Simulation summary

| compound | case | method | remark | result |
|---|---|---|---|---|
| ferroelectric Pca2_1 Hf0.5Zr0.5O2(001) film sandwiched between Mo(110) electrodes under short-circuit conditions | 8 cation planes thick, ordered alloy, bcc Mo strained to fit the film, abrupt single-domain model, polarization counted from cubic fluorite, with Ta in place of all the outermost cations and 1/2 O added for each outermost cation at its top interface, polarized toward the top interface | r2SCAN+rVV10 | not checked against measurements | normalized out-of-plane polarization P/P_bulk in the middle of the film 96 % |
| silicon (100) surface, 2×1 dimer reconstruction, with one hydrogen atom on each dimer atom | reaction Ru(C6H6)(chd) → Ru(C6H6)* + chd (Ru(C6H6)(chd) = (benzene)(1,3-cyclohexadiene)ruthenium), A = 1.18 nm² per cell | r2SCAN+rVV10 | this method missed its lab check on barriers; a lower path may exist; from a constrained structure, not a true saddle; the products lie above the transition state | energy barrier with respect to the adsorbed state 1.57 eV; ΔE‡ relative to the separated reactants 1.00 eV |